First-principles data

C15H13Br3N2O3 (P-1) was studied in r2SCAN+rVV10, where its n(C 2p) per atom summed over filled states equals 2.7, its normalized first moment of the occupied C 2p projected density of states about the VBM equals -5.27 eV, its n(H 1s) per atom summed over filled states equals 0.6, its normalized first moment of the occupied H 1s projected density of states about the VBM equals -6.15 eV, its n(O 2p) per atom summed over filled states equals 4.6 and its normalized first moment of the occupied O 2p projected density of states about the VBM equals -4.23 eV.

Within DFT-r2SCAN, Ni2CuZn (P4/mmm) is found to have a n(Ni 3d) per atom summed over filled states of 9.0, a barycentre of the filled part of the Ni 3d band referenced to the Fermi energy of -1.60 eV, a n(Cu 3d) per atom summed over filled states of 9.8, a barycentre of the filled part of the Cu 3d band referenced to the Fermi energy of -2.87 eV, a n(Zn 3d) per atom summed over filled states of 10 and a barycentre of the filled part of the Zn 3d band referenced to the Fermi energy of -7.31 eV.

Within DFT-r2SCAN, Rb2HgF4 (I4/mmm) is found to have a n(Rb 4p) per atom summed over filled states of 6.0, a normalized first moment of the occupied Rb 4p projected density of states about the VBM of -8.99 eV, a n(Hg 5d) per atom summed over filled states of 9.9, a normalized first moment of the occupied Hg 5d projected density of states about the VBM of -4.29 eV, a n(F 2p) per atom summed over filled states of 5.8 and a normalized first moment of the occupied F 2p projected density of states about the VBM of -2.54 eV.

NbS2I2 (C2/m) was studied in r2SCAN+rVV10, where its n(Nb 4d) per atom summed over filled states equals 4.1, its n(S 3p) per atom summed over filled states equals 4.1, its n(I 5p) per atom summed over filled states equals 5.2 and its normalized first moment of the occupied I 5p projected density of states about the VBM equals -2.22 eV.

Within DFT-r2SCAN, Y3Si2O8Cl (Pnma) is found to have a n(Y 4d) per atom summed over filled states of 1.1, a normalized first moment of the occupied Y 4d projected density of states about the VBM of -2.85 eV, a n(Si 3p) per atom summed over filled states of 0.9, a normalized first moment of the occupied Si 3p projected density of states about the VBM of -3.87 eV, a n(O 2p) per atom summed over filled states of 5.0 and a normalized first moment of the occupied O 2p projected density of states about the VBM of -2.29 eV.

CsGaS2-mC16 (C2/c) was studied in r2SCAN+rVV10, where its n(Cs 5p) per atom summed over filled states equals 6.0, its normalized first moment of the occupied Cs 5p projected density of states about the VBM equals -7.45 eV, its n(Ga 4s) per atom summed over filled states equals 0.9, its normalized first moment of the occupied Ga 4s projected density of states about the VBM equals -6.81 eV, its n(Ga 4p) per atom summed over filled states equals 1.7 and its n(S 3p) per atom summed over filled states equals 4.8.

Sc6VBi2 (P-62m) was studied in DFT-r2SCAN, where its n(Sc 3d) per atom summed over filled states equals 1.8, its barycentre of the filled part of the Sc 3d band referenced to the Fermi energy equals -1.22 eV, its n(V 3d) per atom summed over filled states equals 4.0, its barycentre of the filled part of the V 3d band referenced to the Fermi energy equals -1.11 eV, its n(Bi 6s) per atom summed over filled states equals 1.7 and its barycentre of the filled part of the Bi 6s band referenced to the Fermi energy equals -11.47 eV.

Within DFT-r2SCAN, Pd2TaGa (P4/mmm) is found to have a n(Ga 4p) per atom summed over filled states of 2.2 and a barycentre of the filled part of the Ga 4p band referenced to the Fermi energy of -4.54 eV.

Within DFT-r2SCAN, Pd7Cu4Ga (P-3m1) is found to have a n(Pd 4d) per atom summed over filled states of 9.4, a barycentre of the filled part of the Pd 4d band referenced to the Fermi energy of -2.67 eV, a n(Cu 3d) per atom summed over filled states of 9.8, a barycentre of the filled part of the Cu 3d band referenced to the Fermi energy of -2.20 eV, a n(Ga 4s) per atom summed over filled states of 1.2 and a barycentre of the filled part of the Ga 4s band referenced to the Fermi energy of -7.25 eV.

Within DFT-r2SCAN, SrGaGe2 (P-3m1) is found to have a n(Ge 4p) per atom summed over filled states of 3.2 and a barycentre of the filled part of the Ge 4p band referenced to the Fermi energy of -2.98 eV.

Fe4Zn (Fmmm) was studied in DFT-r2SCAN, where its n(Fe 3d) per atom summed over filled states equals 6.8, its barycentre of the filled part of the Fe 3d band referenced to the Fermi energy equals -2.44 eV, its n(Zn 3d) per atom summed over filled states equals 10 and its barycentre of the filled part of the Zn 3d band referenced to the Fermi energy equals -7.79 eV.

Within DFT-r2SCAN, Ba3UO6 (P21/c) is found to have a n(Ba 5p) per atom summed over filled states of 5.9, a normalized first moment of the occupied Ba 5p projected density of states about the VBM of -10.71 eV, a n(U 6d) per atom summed over filled states of 1.8, a normalized first moment of the occupied U 6d projected density of states about the VBM of -2.67 eV, a n(U 5f) per atom summed over filled states of 2.5 and a normalized first moment of the occupied U 5f projected density of states about the VBM of -1.52 eV.

HfRh4In3 (I4/mmm) was studied in DFT-r2SCAN, where its n(Hf 5d) per atom summed over filled states equals 2.8, its barycentre of the filled part of the Hf 5d band referenced to the Fermi energy equals -3.25 eV, its n(Rh 4d) per atom summed over filled states equals 8.4, its barycentre of the filled part of the Rh 4d band referenced to the Fermi energy equals -2.65 eV, its n(In 5s) per atom summed over filled states equals 1.0 and its barycentre of the filled part of the In 5s band referenced to the Fermi energy equals -6.92 eV.

Cd2TeO5 (C2/c) was studied in DFT-r2SCAN, where its n(O 2p) per atom summed over filled states equals 5.1 and its normalized first moment of the occupied O 2p projected density of states about the VBM equals -2.57 eV.

Within DFT-r2SCAN, ZrPt6Zn5 (Cmmm) is found to have a n(Zr 4d) per atom summed over filled states of 3.1, a barycentre of the filled part of the Zr 4d band referenced to the Fermi energy of -3.82 eV, a n(Pt 5d) per atom summed over filled states of 9.2, a barycentre of the filled part of the Pt 5d band referenced to the Fermi energy of -3.74 eV, a n(Zn 3d) per atom summed over filled states of 10 and a barycentre of the filled part of the Zn 3d band referenced to the Fermi energy of -7.62 eV.

Ba4Ir3TaO12 (R-3m) was studied in DFT-r2SCAN, where its n(O 2p) per atom summed over filled states equals 5.0 and its normalized first moment of the occupied O 2p projected density of states about the VBM equals -4.18 eV.